DFT results

1. PoTeSe4 [C2]: r2SCAN+D3(BJ) density 6.215 g/cm³, mean distance to the nearest neighbour 2.510 Å, lattice constant a 10.78 Å, lattice constant b 8.279 Å, lattice constant c 7.818 Å, β of the conventional cell 92.01 °
2. rubidium niobate (RbNbO$_{3}$) [No. 99]: r²SCAN density 4.637 g/cm³, mean distance to the nearest neighbour 2.083 Å, lattice constant a 3.837 Å, lattice constant c 5.506 Å, mean distance from the Rb site to its 12 nearest neighbours 3.213 Å
3. WMoRu4Cu2 [Amm2]: r²SCAN density 12.45 g/cm³, mean distance to the nearest neighbour 2.623 Å, lattice constant a 4.332 Å, lattice constant b 5.538 Å, lattice constant c 9.019 Å, mean distance from the Cu site to its 12 nearest neighbours 2.670 Å
4. full-Heusler TiRu$_{2}$Al: GGA-PBEsol density 8.409 g/cm³, mean distance to the nearest neighbour 2.609 Å, lattice constant a 6.026 Å, mean distance from the Ru site to its 8 nearest neighbours 2.609 Å
5. Hf-Pt-In compound HfPt$_{2}$In [No. 123]: GGA-PBEsol density 15.79 g/cm³, mean distance to the nearest neighbour 2.823 Å, lattice constant a 3.352 Å, lattice constant c 6.398 Å, mean distance from the Hf site to its 10 nearest neighbours 2.868 Å
6. Cd4MgTe5 [R3m]: r²SCAN density 5.281 g/cm³, mean distance to the nearest neighbour 2.827 Å, lattice constant a 4.627 Å, lattice constant c 56.58 Å, mean distance from the Mg site to its 4 nearest neighbours 2.808 Å
7. CaZnGeH [No. 129]: r²SCAN density 4.554 g/cm³, mean distance to the nearest neighbour 2.427 Å, lattice constant a 4.031 Å, lattice constant c 8.037 Å, mean distance from the Zn site to its 4 nearest neighbours 2.549 Å
8. Ru-Rh-Au compound RuRh$_{3}$Au$_{4}$ [No. 21]: GGA-PBEsol density 16.40 g/cm³, mean distance to the nearest neighbour 2.756 Å, lattice constant a 5.554 Å, lattice constant b 7.868 Å, lattice constant c 5.551 Å, mean distance from Rh to its 12 nearest neighbours 2.780 Å